r²SCAN+U gives rhombohedral PuIn₂KI₆ (R3, rhombohedral) a sizes of spin moments (with spin-orbit coupling, Pu) of 4.76 μB and a net spin moment (with spin-orbit coupling) of 4.86 μB per formula unit.